Calculated properties

1. WPbCu6Te8 in F-43m, No. 216: r²SCAN energy of formation -0.1 eV/atom
2. CaPdPtGe2 in I-4m2: r²SCAN+SOC volume 19 Å³/atom